Computed values

1. cubic perovskite potassium manganese trifluoride: DFT (PBEsol) lattice parameter a 4.165 angstrom [measured: a = 4.19 Å (perovskite, cubic or pseudocubic perovskite cell)]
2. HfTiSe4 (P-3m1): r2SCAN+D3(BJ) lattice parameter a 3.653 angstrom, c 12.22 angstrom
3. Li6PtPb2 (P-62m), germanium at the lead position (Ge_Pb), 1-in-6 replacement: DFT (PBEsol) lattice parameter a 7.710 angstrom, c 3.103 angstrom, relative change in volume per atom -2.484 %
4. Ge2Al2S5 (P-3m1): rev-vdW-DF2 lattice parameter a 3.625 angstrom, c 15.07 angstrom, calculated density 3.481 g/cm^3, average distance from each atom to its closest neighbor 2.519 angstrom, average interlayer spacing 15.07 angstrom